Within DFT-PBEsol, Ta2VB2 (space group No. 127) is found to have a second-order elastic constant C33 of 513.8 GPa, a second-order elastic constant C44 of 237.8 GPa, a Voigt-Reuss-Hill Poisson ratio ν_VRH of 0.201, a polycrystalline longitudinal elastic wave velocity v_l of 6.668 km/s, a speed of sound (shear waves, polycrystal) of 4.079 km/s and a Θ_D (elastic) of 594.7 K.